Calculated properties

Task: estimate the PBEsol result for BaIn4GeSi2 in #123.
Answer: C33 72.01 GPa, C44 3.36 GPa and ν_VRH 0.422

Q: What does HSE06 give for HgGeF6 in R-3?
A: The C33 is 44.65 GPa, the C44 is 20.12 GPa, the ν_VRH is 0.203, the v_L (polycrystal) is 2.449 km/s, the polycrystalline transverse sound velocity is 1.496 km/s and the Debye temperature (elastic) is 200.9 K.